Computed values

unmodified (001) face of monoclinic-phase WO₃, etch step Br2(g) → Br (on 1 O) + Br (on 1 W) (Br2 breaking its Br-Br bond), 1.08 nm² cell by r2SCAN+rVV10 => zero-point correction to the activation barrier (from the adsorbed state) -0.01 eV, zero-point correction to the transition-state energy (relative to the separated reactants) 0.01 eV, zero-point correction to the adsorption energy before reaction 0.02 eV, zero-point correction to the reaction energy (from the separated reactants to the product) 0.03 eV